Ga₁₆Al₁₅Si₂As₃₁ (P1, triclinic) by r2SCAN → volume per atom 22.8 A^3/atom
anti-Ruddlesden-Popper Sr4P2O (I4/mmm) by r2SCAN → volume per atom 26.4 A^3/atom
MoSb₂O₈ (P2₁, monoclinic) by r²SCANh → volume per atom 11.8 A^3/atom
Ti₄GeO₁₀ (I4₁/a, tetragonal) by r2SCAN → density ρ 4.18 g/cc, energy above the convex hull of competing phases 20 meV per atom, cohesive energy (E_coh) 6.41 eV per atom
GdBiTaV5O18 (P1) by r2SCAN → density ρ 4.42 g/cc, energy above the convex hull of competing phases 76 meV per atom, cohesive energy (E_coh) 6.01 eV per atom
Ga₆SnIO₁₃F₃ (Cm, monoclinic) by optB86b-vdW → ΔE_f -1.72 eV per atom
ordered Cs₀.₅Rb₀.₅ScO₂ (P-6m2, hexagonal) by HSE06 → calculated lowest direct bandgap 4.66 eV
NaTa7Nb2C9 (P1) by r2SCAN → bulk modulus B 250 GPa
thorium neptunium oxide Th₃NpO₈ (I-43m, cubic) by r2SCAN → calculated E_gap 1.41 eV
magnesium bismuth telluride Mg₅Bi₂Te₂ (I-42d, tetragonal) by HSE06 → calculated E_gap 1.59 eV
ThGeO4 (P21/c) by HSE06 → magnetization M 0.00 μB/atom
lithium bismuth copper oxide Li₂BiCu₄O₈ (P2/c, monoclinic) by r2SCAN → magnetization M 0.00 μB/atom